{"compound": "Σ5 (001) coincidence-site-lattice twist boundary decorated with phosphorus in body-centred cubic molybdenum", "system": "dopant on Mo site, 2.01 dopant atoms/nm²", "method": "r2SCAN + Landauer transport", "remark": "this method missed its lab check on pure metals' clean boundaries; the solute changed the boundary's structure; may not be converged", "specific resistance added to the clean boundary's [fΩ m²]": -0.020, "specific resistance [fΩ m²]": 1.09, "mean electron reflection probability [%]": 57.4, "Landauer conductance per area [×10¹⁵ S/m²]": 0.5253}